First-principles data

Cd7ZnO8 (cadmium zinc oxide) (P4/mmm, no. 123), indium dopant on a cadmium site (In_Cd) (site 3 of 4), 1-in-14 replacement by r2SCAN -> a-axis lattice constant 4.689 angstrom, cell length c 9.378 angstrom, average distance from the dopant site to its 6 nearest neighbors 2.221 angstrom, volume change per atom 0.567 %